With LAK on r2SCAN geometries, we obtain for P6_3mc InN with a substitutional O_N concentration of 8.9×10²⁰ cm⁻³ (2.78% of N sites) (periodic neutral impurities, r2SCAN lattice of the undoped host, spin-orbit coupling neglected) (remark: not checked against measurements) an Ω<sub>cell</sub> × rms electron–dopant matrix element M<sub>kk</sub>′ for k and k′ 0.55 Å⁻¹ apart at 1.44 eV from the band edge of 41 eV Å³.